Compound; Space group; Case; Functional; Remark; Result
ZnGa2SiAs4; I-42m; holes; r2SCAN with spin–orbit coupling; -; "highest power factor over relaxation time (with a coefficient of at least 100 microvolt per K, 300 K) 7.4 ×10¹⁰ W/(m K² s); highest power factor over relaxation time (with a coefficient of at least 100 microvolt per K, 600 K) 31 ×10¹⁰ W/(m K² s)"
huntite-type YSc3(BO3)4; -; electrons; r2SCAN with spin–orbit coupling; The electrons are so heavy that they may hop rather than move in bands, which the calculation assumes; "highest power factor over relaxation time (300 K) 14 ×10¹⁰ W/(m K² s); highest power factor over relaxation time (600 K) 15 ×10¹⁰ W/(m K² s); highest power factor over relaxation time (900 K) 14 ×10¹⁰ W/(m K² s)"
WO3; Pbcm; holes; r2SCAN with spin–orbit coupling; -; "highest power factor over relaxation time (300 K) 17 ×10¹⁰ W/(m K² s); highest power factor over relaxation time (600 K) 46 ×10¹⁰ W/(m K² s); highest power factor over relaxation time (900 K) 70 ×10¹⁰ W/(m K² s)"
Mg2TaN3; C2/m; electrons; HSE06 with spin–orbit coupling; -; "highest power factor over relaxation time (300 K) 9.3 ×10¹⁰ W/(m K² s); highest power factor over relaxation time (600 K) 28 ×10¹⁰ W/(m K² s); highest power factor over relaxation time (900 K) 48 ×10¹⁰ W/(m K² s)"
ZrSe3; P21/m; holes; HSE06 with spin–orbit coupling; -; "highest power factor over relaxation time (300 K) 7.6 ×10¹⁰ W/(m K² s); highest power factor over relaxation time (600 K) 17 ×10¹⁰ W/(m K² s); highest power factor over relaxation time (900 K) 28 ×10¹⁰ W/(m K² s)"
SrCaZnN2; I4mm; holes; r2SCAN with spin–orbit coupling; The undoped crystal's own electrons and holes change the coefficient by 10 μV/K or more up to 10¹⁸ per cm³ at 900 K, and the second set's often at heavier doping and lower temperature too. Those values hang on the gap, and on giving electrons and holes the same relaxation time. r2SCAN usually makes a gap too narrow. HSE06 gives these bands a gap of 1.68 eV; "highest power factor over relaxation time (300 K) 15 ×10¹⁰ W/(m K² s); highest power factor over relaxation time (600 K) 34 ×10¹⁰ W/(m K² s); highest power factor over relaxation time (900 K) 49 ×10¹⁰ W/(m K² s)"
Pr2NCl3; Ibam; electrons; HSE06; -; "highest power factor over relaxation time (300 K) 15 ×10¹⁰ W/(m K² s); highest power factor over relaxation time (600 K) 35 ×10¹⁰ W/(m K² s); highest power factor over relaxation time (900 K) 47 ×10¹⁰ W/(m K² s)"
Ta2O5; Pbam; electrons; HSE06 with spin–orbit coupling; -; highest power factor over relaxation time (with a coefficient of at least 100 microvolt per K, 300 K) 6.8 ×10¹⁰ W/(m K² s)
AuSnAs; C2; holes; r2SCAN with spin–orbit coupling; The undoped crystal's own electrons and holes change the coefficient by 10 μV/K or more up to 10¹⁹ per cm³ at 300 K, up to 10²⁰ at 600 K and up to 10²⁰ at 900 K, and the second set's often at heavier doping and lower temperature too. Those values, of which some even have their sign reversed, hang on the gap, and on giving electrons and holes the same relaxation time. r2SCAN usually makes a gap too narrow. HSE06 gives these bands a gap of 0.14 eV; "highest power factor over relaxation time (with a coefficient of at least 100 microvolt per K, 300 K) 9.7 ×10¹⁰ W/(m K² s); highest power factor over relaxation time (with a coefficient of at least 100 microvolt per K, 600 K) 35 ×10¹⁰ W/(m K² s)"
LiMg2Tl; Fm-3m; electrons; HSE06 with spin–orbit coupling; -; "highest power factor over relaxation time (300 K) 2.9 ×10¹⁰ W/(m K² s); highest power factor over relaxation time (600 K) 10 ×10¹⁰ W/(m K² s); highest power factor over relaxation time (900 K) 20 ×10¹⁰ W/(m K² s)"
BaPtF6; R-3m; electrons; r2SCAN with spin–orbit coupling; -; "highest power factor over relaxation time (300 K) 34 ×10¹⁰ W/(m K² s); highest power factor over relaxation time (600 K) 47 ×10¹⁰ W/(m K² s); highest power factor over relaxation time (900 K) 47 ×10¹⁰ W/(m K² s)"
RbMgBO3; P2_13; electrons; r2SCAN with spin–orbit coupling; -; "highest power factor over relaxation time (300 K) 3.0 ×10¹⁰ W/(m K² s); highest power factor over relaxation time (600 K) 8.2 ×10¹⁰ W/(m K² s); highest power factor over relaxation time (900 K) 15 ×10¹⁰ W/(m K² s)"
SrSiTeO6; P312; holes; HSE06 with spin–orbit coupling; The holes are so heavy that they may hop rather than move in bands, which the calculation assumes; "highest power factor over relaxation time (300 K) 22 ×10¹⁰ W/(m K² s); highest power factor over relaxation time (600 K) 22 ×10¹⁰ W/(m K² s); highest power factor over relaxation time (900 K) 20 ×10¹⁰ W/(m K² s)"
TlHoSe2; R-3m; holes; r2SCAN with spin–orbit coupling; -; "highest power factor over relaxation time (300 K) 2.4 ×10¹⁰ W/(m K² s); highest power factor over relaxation time (600 K) 6.6 ×10¹⁰ W/(m K² s); highest power factor over relaxation time (900 K) 12 ×10¹⁰ W/(m K² s)"
AcOBr; P4/nmm; holes; r2SCAN with spin–orbit coupling; -; "highest power factor over relaxation time (300 K) 10 ×10¹⁰ W/(m K² s); highest power factor over relaxation time (600 K) 25 ×10¹⁰ W/(m K² s); highest power factor over relaxation time (900 K) 37 ×10¹⁰ W/(m K² s)"
Ba4SrO5; I4/m; electrons; HSE06 with spin–orbit coupling; -; "highest power factor over relaxation time (300 K) 11 ×10¹⁰ W/(m K² s); highest power factor over relaxation time (600 K) 30 ×10¹⁰ W/(m K² s); highest power factor over relaxation time (900 K) 51 ×10¹⁰ W/(m K² s)"